Computed values

- wurtzite GaN with 33.3% Sc on the cation sublattice, (0001) film at +1% biaxial strain, one quasi-random Ga32Sc16N48 cell, single domain: r²SCAN (remark: not checked against measurements) elastic constant C11 276 GPa, elastic constant C12 131 GPa, elastic constant C13 118 GPa, elastic constant C33 213 GPa, elastic constant C44 83 GPa